Calculated properties

formula & symmetry & method & result \\
\hline
La$_4$RhBr$_5$ & C2/m & HSE06 & maximum absolute site-projected moment within La spheres 0.23 μB \\
C13H8CuN4O6 & P-1 & HSE06 & maximum absolute site-projected moment within Cu spheres 0.75 μB \\
KLiMoCl$_6$ & Cc & HSE06 & maximum absolute site-projected moment within Mo spheres 1.39 μB \\
CuInTiTe$_3$ & Cmcm & HSE06 & maximum absolute site-projected moment within Ti spheres 0.24 μB \\
MnSnO(PO$_4$) & P$\bar{1}$ & HSE06 & maximum absolute site-projected moment within Mn spheres 4.22 μB \\
monoclinic Ba3 Ir1 O6 Zn1 & C2/c & HSE06 & maximum absolute site-projected moment within Ir spheres 0.51 μB \\
Mg$_5$VCl$_{12}$ & C2/m & HSE06 & maximum absolute site-projected moment within V spheres 2.50 μB \\
Ca$_2$NiCoSi$_4$O$_{12}$ & C2 & HSE06 & maximum absolute site-projected moment within Co spheres 2.64 μB; maximum absolute site-projected moment within Ni spheres 1.74 μB \\
K$_2$LiCrBr$_6$ & P$\bar{3}$m1 & HSE06 & maximum absolute site-projected moment within Cr spheres 2.92 μB \\
CoCrTeO$_6$ & P$\bar{3}$1c & HSE06 & maximum absolute site-projected moment within Co spheres 2.67 μB; maximum absolute site-projected moment within Cr spheres 1.72 μB \\
Mn$_3$Fe$_5$O$_{12}$ & P1 & HSE06 & maximum absolute site-projected moment within Fe spheres 4.00 μB; maximum absolute site-projected moment within Mn spheres 3.35 μB; maximum absolute site-projected moment within O spheres 0.29 μB \\
Co$_2$Ti$_3$Nb(PO$_4$)$_6$ & R3 & HSE06 & maximum absolute site-projected moment within Co spheres 2.63 μB; maximum absolute site-projected moment within Ti spheres 0.67 μB; maximum absolute site-projected moment within Nb spheres 0.23 μB \\
C$_9$H$_{13}$ClCuN$_2$O$_3$ & P2$_1$ & HSE06 & maximum absolute site-projected moment within Cu spheres 0.70 μB \\
K$_2$NbF$_6$ & P4$_2$/mnm & HSE06 & maximum absolute site-projected moment within Nb spheres 0.48 μB \\
Fr$_3$MnCl$_5$ & I4/mcm & HSE06 & maximum absolute site-projected moment within Mn spheres 4.32 μB \\
BaPdCl$_5$ & Immm & HSE06 & maximum absolute site-projected moment within Pd spheres 0.30 μB \\
MgMn$_2$O(PO$_4$)$_2$ & Pnma & HSE06 & maximum absolute site-projected moment within Mn spheres 3.39 μB \\
CsNiTiOF$_5$ & Imma & HSE06 & maximum absolute site-projected moment within Ni spheres 1.76 μB \\
MnCrSnO$_6$ & P4$_2$nm & HSE06 & maximum absolute site-projected moment within Mn spheres 2.63 μB; maximum absolute site-projected moment within Cr spheres 1.73 μB \\
ScTaV$_2$O$_6$ & R3 & HSE06 & maximum absolute site-projected moment within V spheres 2.14 μB \\
Ba$_2$Pt$_3$SnO$_{12}$ & Cm & HSE06 & maximum absolute site-projected moment within O spheres 0.44 μB; maximum absolute site-projected moment within Pt spheres 0.40 μB \\
yttrium dichloride & R3m & HSE06 & maximum absolute site-projected moment within Y spheres 0.32 μB \\
NaHf$_2$VF$_{11}$ & C2/m & HSE06 & maximum absolute site-projected moment within V spheres 2.29 μB \\
Ra$_2$MnCmO$_6$ & Fm$\bar{3}$m & HSE06 & magnitude of the largest Cm magnetic moment within an atomic sphere 5.91 μB; maximum absolute site-projected moment within Mn spheres 2.94 μB; maximum absolute site-projected moment within O spheres 0.14 μB \\
C$_{16}$H$_{16}$CuO$_4$ & P$\bar{1}$ & HSE06 & maximum absolute site-projected moment within Cu spheres 0.71 μB \\
Mg$_2$InTi$_3$S$_8$ & R$\bar{3}$m & HSE06 & maximum absolute site-projected moment within Ti spheres 0.81 μB \\
Mg6MnCrO8 & P4/mmm & HSE06 & maximum absolute site-projected moment within Mn spheres 4.21 μB; maximum absolute site-projected moment within Cr spheres 3.17 μB \\
Rb3Ce(PO4)2 & P-3m1 & HSE06 & maximum absolute site-projected moment within Ce spheres 0.94 μB \\
Mn3O2F4 & C2/m & HSE06 & maximum absolute site-projected moment within Mn spheres 4.21 μB \\
CoMn2O4 & I41/amd & HSE06 & maximum absolute site-projected moment within Mn spheres 3.32 μB; maximum absolute site-projected moment within Co spheres 2.53 μB \\
MgMn4O8 & Pm & HSE06 & maximum absolute site-projected moment within Mn spheres 3.29 μB \\
NASICON-type lithium iron(III) phosphate & - & HSE06 & maximum absolute site-projected moment within Fe spheres 4.11 μB \\